Calculated properties

Compound	System	Theory	Result
the first transition state in the aqueous oxidation of the Si-P bond of Si(OH)3-PH2 (a cluster model of phosphorus-doped silicon) by H2O2	3 further explicit waters, etchant at 1 mol/L, multistep oxidation; at this point: Si-O forms and H transfer	B3LYP-D4/C-PCM	d(Si–P) for the bond to the leaving group 2.282 Å; imaginary frequency magnitude 512 1/cm; length of the partially formed Si-O bond 1.960 Å; ∠(forming bond, bond to LG) 86 degrees
the third transition state in the aqueous oxidation of the Si-P bond of Si(OH)3-PH2 (a cluster model of phosphorus-doped silicon) by peracetic acid	3 further explicit waters, etchant at 1 mol/L, multistep oxidation; at this point: Si-P breaks and 4 H transfers	B3LYP-D4/C-PCM	d(Si–P) for the bond to the leaving group 2.460 Å; imaginary frequency magnitude 697 1/cm